RhCo4Ni2 [R3m], +3% biaxial strain in the (0001) plane / PET-OMat-S (machine-learned potential) / E_strain 24.16 meV/atom / half-trace of the in-plane stress tensor (compression negative) 10.76 GPa
tetragonal ordered AlAs0.5P0.5 [P-4m2], -0.5% [110] uniaxial strain / r2SCAN meta-GGA / E_strain 0.153 meV/atom / σ (uniaxial, tension positive) -0.430 GPa
Sn3Si [P3m1], -3% biaxial strain in the (0001) plane / SCAN / E_strain 21.13 meV/atom / half-trace of the in-plane stress tensor (compression negative) -3.202 GPa
monoclinic WMn3Co4P4 [Pm], +2.25% biaxial (100) strain at constant perpendicular cell length / GGA-PBE (remark: doubtful) / E_strain 16.22 meV/atom
rhombohedral La2NiZnO6 [R-3], +3% [0001] uniaxial strain / GGA-PBEsol / E_strain 6.047 meV/atom / σ (uniaxial, tension positive) 5.751 GPa
Tl2SnTe3 [C2/m], +1.2% biaxial strain in the (001) plane / DFT-LDA / E_strain 1.435 meV/atom / half-trace of the in-plane stress tensor (compression negative) 0.593 GPa
tetragonal ordered Mg0.5Hg0.5S [P-4m2], -3.6% biaxial (001) strain at constant perpendicular cell length / GGA-PBEsol / E_strain 27.49 meV/atom / half-trace of the in-plane stress tensor (compression negative) -5.451 GPa
orthorhombic InAlPAs [Pmm2], -1.2% equibiaxial strain in (001) / PET-MAD-S 1.6+D3(BJ) (machine-learned potential) / E_strain 2.065 meV/atom / half-trace of the in-plane stress tensor (compression negative) -1.172 GPa
M-type LuTaO4 [C2/c], -1.5% biaxial (010) strain at constant perpendicular cell length / CHGNet 0.3.0 (machine-learned potential) / E_strain 7.423 meV/atom / half-trace of the in-plane stress tensor (compression negative) -6.926 GPa
monoclinic PtNi4Zn5 [C2/m], +1.5% [100] uniaxial strain / GGA-PBEsol / E_strain 1.008 meV/atom / σ (uniaxial, tension positive) 1.790 GPa
hexagonal CsMgCl3, +1% equibiaxial strain in (0001) / PBEsol+D3(BJ) / E_strain 0.536 meV/atom / half-trace of the in-plane stress tensor (compression negative) 0.481 GPa
rhombohedral InGaSeTe [R3m], +2.4% biaxial (0001) strain at constant perpendicular cell length / PBE+D3(BJ) / E_strain 8.504 meV/atom / half-trace of the in-plane stress tensor (compression negative) 1.886 GPa
tetragonal BaSrTi2O6 [I4mm], -2.4% equibiaxial strain in (001) / r2SCAN meta-GGA / E_strain 14.94 meV/atom / half-trace of the in-plane stress tensor (compression negative) -7.793 GPa
monoclinic Pd3Ni5Si8 [Cm], +3% [001] uniaxial strain / PET-OMat-S (machine-learned potential) / E_strain 4.776 meV/atom / σ (uniaxial, tension positive) 3.901 GPa
tetragonal BaPbAl4Te8 [P422], -3% equibiaxial strain in (001) / GGA-PBE / E_strain 9.522 meV/atom / half-trace of the in-plane stress tensor (compression negative) -1.552 GPa
MoSSe, nanosheet, both in-plane lattice constants changed by +1% / GGA-PBE / E_strain 2.833 meV/atom / mean normal membrane stress (tension positive) 1.456 N/m
trigonal AuCuSn2 [P-3m1], +1.5% [0001] uniaxial strain / DFT-LDA (remark: doubtful) / E_strain 1.929 meV/atom
monoclinic ordered Mg0.875Zn0.125O [P2/m], +3% biaxial (010) strain at constant perpendicular cell length / rigid-ion Morse (force field) / E_strain 20.01 meV/atom / half-trace of the in-plane stress tensor (compression negative) 10.48 GPa
orthorhombic V3Mn [Cmmm], -1.2% [001] uniaxial strain / PET-OMAD-S (machine-learned potential) / E_strain 0.695 meV/atom / σ (uniaxial, tension positive) -1.498 GPa
trigonal SnPtS2Se2 [P3m1], shear strain of +1.12% between the [11-20] and [0001] directions / PBE+D3(BJ) / E_strain 0.139 meV/atom / σ_shear 0.181 GPa
trigonal Hf4Al2CN [P-3m1], -2.4% biaxial (0001) strain at constant perpendicular cell length / GGA-PBE (remark: doubtful) / E_strain 21.95 meV/atom
delafossite AgAlO2 [R-3m], -3.6% [0001] uniaxial strain / GGA-PBE / E_strain 21.25 meV/atom / σ (uniaxial, tension positive) -16.93 GPa
monoclinic BaBiO3 [C2/m], +1.5% equibiaxial strain in (001) / r2SCAN meta-GGA / E_strain 3.869 meV/atom / half-trace of the in-plane stress tensor (compression negative) 2.667 GPa
monoclinic ordered Si2.5Ge0.5N4 [Cc], -2.4% [100] uniaxial strain / GFN1-xTB (tight binding) / E_strain 4.601 meV/atom / σ (uniaxial, tension positive) -5.239 GPa